formula & space group & case & functional & calculated band gap [eV] \\
\hline
manganese cobalt iridium silicide (Mn$_3$Co$_2$IrSi$_6$) & C2/m & - & hybrid DFT (HSE06) & 0.0 \\
RuSi2 & P4/mmm & - & WC & 0.0 \\
potassium lithium scandium bromide (K$_2$LiScBr$_6$) & I4/m & (001) plane strained biaxially by +1.5%, remaining dimensions unchanged & r2SCAN0 & 5.6 \\
Y3SnN & Pm-3m & - & N12-SX & 0.0 \\